DFT results

Crystal	Space group	System	Functional	Remark	Result
Ta3Mo5	I4mm	(100) surface, 9.0 Å film	HSE06	doubtful: it includes the strain energy of another functional's geometry	γ_surf 3.1 J/m²
Ag₃Al₂Au₃	No. 189	-	PBEsol	-	D(E) averaged from about 0.4 eV below to about 0.4 eV above EF 0.217 states/eV per atom
Sb₃SnTe₆	No. 8	2D form, 1L nanosheet	MACE-MPA-0 (machine-learned potential)	doubtful: it includes the strain energy of another functional's geometry	E_form -0.2 eV/atom
(11-20)-oriented Cd₃MgSe₃Te surface	No. 156	film 10.9 angstroms in thickness	HSE06	-	average nearest-neighbor distance 2.620 Å; slab thickness between the outermost nuclei 9.719 Å; closest atom–atom distance 2.506 Å
(101)-oriented Ag₂AuS₂ surface	No. 139	film 7.2 angstroms in thickness	PBEsol	-	workfunction 5.5 eV
AlGa₃P₄	No. 24	In dopant on an Al site, substituted fraction x = 1/4	PET-OMat-S (machine-learned potential)	-	substitutional energy 1.0 eV
S₈Sn₃Ti	No. 10	2D form, 2-layer stack	r²SCAN	-	conduction band minimum below the vacuum level 6.0 eV
(10-10)-oriented HfMg₂Pt₃ surface	No. 164	film 11.8 angstroms in thickness	rev-vdW-DF2	doubtful: it includes the strain energy of another functional's geometry	γ_surf 1.8 J/m²